First-principles data

SrCa2Al (P4mm, tetragonal) by PET-OMAD-S (machine-learned potential) -> formation energy -0.07 eV/atom